Simulation summary

At the RPA@r2SCAN level, Sn$_3$InNi$_3$ (Cm) (remark: doubtful: it includes the strain energy of another functional's geometry) shows an E$_f$ of -0.22 eV per atom.
According to HSE06, CuLuTe2 (R-3m) has an E$_f$ of -0.91 eV per atom.
At the PBEsol level, CrMn (P4/nmm) shows an E$_f$ of 0.03 eV per atom.
According to r2SCAN, RhCoAl2 (Pm-3m) (remark: doubtful: it includes the strain energy of another functional's geometry) has an E$_f$ of -0.86 eV per atom.
According to r2SCAN, CuSiO$_3$ (R3c) has an E$_f$ of -1.83 eV per atom.
At the PBEsol level, Ca$_4$Cd$_2$As$_2$BiSb (Cm) shows an E$_f$ of -0.84 eV per atom.
According to MS-PBEl, Sc7P3 (P63mc) (remark: doubtful: it includes the strain energy of another functional's geometry) has an E$_f$ of -0.97 eV per atom.
At the WC level, PdBaP$_2$ (Cmcm) (remark: doubtful: it includes the strain energy of another functional's geometry) shows an E$_f$ of -0.90 eV per atom.
At the PBEsol level, SnHgSTe (P4/mmm) shows an E$_f$ of -0.14 eV per atom.
At the r2SCAN level, Mn6Ga2Al (C2/m) shows an E$_f$ of -0.10 eV per atom.
At the PET-OMat-S (machine-learned potential) level, GaSb$_4$P$_2$As$_3$ (R3m) shows an E$_f$ of 0.08 eV per atom.
At the MACE-MPA-0 (machine-learned potential) level, Co$_3$SrB (Imma) shows an E$_f$ of 0.04 eV per atom.
At the HSE06 level, Mn$_2$HgMgTe$_4$ (R3m) (remark: not the ground state) shows an E$_f$ of -0.68 eV per atom.
At the PBEsol level, Ag2SiSeTe2 (Cmc21) shows an E$_f$ of -0.08 eV per atom.
According to PBEsol, Ni$_3$PtFe$_3$Mn (P$\bar{4}$m2) has an E$_f$ of -0.06 eV per atom.
At the MACE-MPA-0 (machine-learned potential) level, ZnRhBa$_2$Se$_6$ (Fm$\bar{3}$m) shows an E$_f$ of -0.84 eV per atom.
At the r2SCAN+D3(BJ)-ATM level, C10H12N2O4 (P-1) shows an E$_f$ of -0.42 eV per atom.
At the PET-OMat-S (machine-learned potential) level, CuNiSn8 (C222) shows an E$_f$ of -0.05 eV per atom.
According to PET-OMat-S (machine-learned potential), Mg2Hf2Zr (I4/mmm) has an E$_f$ of 0.03 eV per atom.
At the rSCAN level, BiBa$_2$Br (R$\bar{3}$m) shows an E$_f$ of -1.72 eV per atom.
According to PBEsol, Be$_3$Cd$_2$O$_5$ (I$\bar{4}$m2) has an E$_f$ of -1.93 eV per atom.
At the RPA@r2SCAN level, Co$_2$BaGe$_2$ (I4/mmm) (remark: doubtful: it includes the strain energy of another functional's geometry) shows an E$_f$ of -0.34 eV per atom.
At the optPBE-vdW level, Ti$_2$V$_2$TaSi$_{10}$ (I4/mmm) (remark: doubtful: it includes the strain energy of another functional's geometry) shows an E$_f$ of -0.25 eV per atom.
According to HSE06, PdWSi (Pnma) (remark: doubtful: it includes the strain energy of another functional's geometry) has an E$_f$ of -0.23 eV per atom.